DFT results

We ran r²SCAN+D3(BJ) on Ga7P2As4Sb (R3m) and found that its V/N is 22.5 Å^3/atom.